Calculated properties

NbSi2 [P6222], freestanding NW (wire axis ∥ [2-1-10], D = 1.08 nm), 30 atoms per repeat, as Nb10Si20; RPBE on rescaled r2SCAN geometries (remark: partly reconstructed from the ideal cut; functionals differ widely on its moments; its moments gain little, and may vanish with more k-points); highest atom-resolved magnetic moment: 0.00 Bohr magnetons
one H substituting for O in amorphous In-Ga-Mg oxide (In:Ga:Mg = 1:1:1), Fermi level at the conduction band minimum, against ½O2 and ½H2; HSE06 hybrid DFT (remark: a learned potential made the glass; not checked against measurements); standard deviation of the formation energy over sites, charge state +1: 0.40 eV
thermal ALD of CoSi on Co/Si-terminated CoSi(100) from CoCp2, then Si3H8, doses: 10 Pa for 2 s then 100 Pa for 10 s, with 5 s purges; a mean-field microkinetic model on optB88-vdW//rev-vdW-DF2 (worse than guessing on published processes) (remark: this model missed its lab check; growth from the precursor alone may be false; the model has no sink for the precursor's carbon, so any that stays limits growth; self-limited growth, off the film's composition, with solid C favoured); net growth per cycle (GPC) of Co at 400 °C: 0.38 atoms/nm²; net growth per cycle (GPC) of Si at 400 °C: 0.77 atoms/nm²
Ni3Si [Pm-3m], substitutional Ru impurity at the Si site; r2SCAN meta-GGA; QTAIM atomic charge q(Ru): 0.02 e; μ(Ru): 1.45 Bohr magnetons; relaxation volume: 5.2 Å^3; closest Ru-Ni contact: 2.49 Å
gaseous SeCl2, name: selenium dichloride; binary-encounter-Bethe (BEB) theory on Hartree-Fock orbitals with an ωB97M-V threshold (remark: this method missed its lab check); peak total electron-impact ionisation cross-section: 10.1 Å²
wurtzite ZnO [P63mc], Mg interstitial, charge +2, no free-carrier scattering, 1e20 defects/cm³, averaged over directions; r2SCAN + T-matrix and Boltzmann transport (remark: this method missed its lab check on dopants that give free carriers; the defect's scattering is probably a little low; rough, as an atom is too loosely held to be harmonic); κ_lat(200 K): 35.7 W m⁻¹ K⁻¹; κ_lat(400 K): 20.8 W m⁻¹ K⁻¹; κ_lat(600 K): 14.4 W m⁻¹ K⁻¹
BN [F-43m], N primary knock-on atom (PKA), bonded to 4 B, 184-atom cell at 0 K, kicked about 3° off [-1-1-1], 3° from pointing at a bonded neighbour, on a line that passes 0.1 Å from the B atom 1.6 Å ahead, one trajectory after a recoil of 97.2 eV; PBEsol on r2SCAN geometries (remark: not checked against measurements; run without spin, though a magnetic state lies lower); excess energy of the relaxed damaged cell over the undamaged cell: 19.33 eV
the reaction cyclo[CH2CH2CH2CH2CH2CH2CH2CH]* → cyclo[CH2CH2CH2CH2CH2CH2CHCH]* + H* on Rh(100); optB88-vdW//rev-vdW-DF2 (remark: the same calculation in rev-vdW-DF2 missed its lab check); forward barrier E_a,fwd, referenced to the adsorbed reactant: 0.26 eV